First-principles data

## PdSrSi3 (I4mm)
PBEsol results
ΔHf: -0.61 eV per atom

## AlRu3Ti2 (P4/mmm)
N12 results
ΔHf: -0.73 eV per atom

## ZrMo3S6Te2 (Imm2)
r2SCAN results
remark: doubtful: it includes the strain energy of another functional's geometry
ΔHf: -0.91 eV per atom

## PdPt3Se8 (R-3m), nanosheet, 1-layer-thick film
HSE06+D3(BJ) results
remark: doubtful: it includes the strain energy of another functional's geometry
ΔHf: -0.22 eV per atom